First-principles data

r2SCAN gives the tetragonal Pt₈V(211) surface [#139] a work function of 5.1 eV.
r2SCAN predicts that the tetragonal Fe₂NdSi₂(001) surface [#139] has a work function of 2.2 eV.
r2SCAN gives the (221) facet of tetragonal YB₄ (yttrium tetraboride) [#127] a work function of 4.0 eV. Experimentally, YB4 (phase not stated) has a work function of 3.45 eV (1890 K, effective work function, approximate, thermionic emission).
r2SCAN predicts that the tetragonal Al₃La₂SrO₉(101) surface [#123] has a work function of 5.3 eV.
r2SCAN gives the trigonal TiHg₂TeS(0001) surface [#164] a work function of 5.8 eV.
r2SCAN predicts that the tetragonal AlCo₄Mn₃(211) surface [#139] has a work function of 4.0 eV.
r2SCAN gives the trigonal Ir₂NbTiB₅(0001) surface [#164] a work function of 4.7 eV.
r2SCAN predicts that the (211) surface of Fe3Pt [Pm-3n] has a work function of 4.3 eV.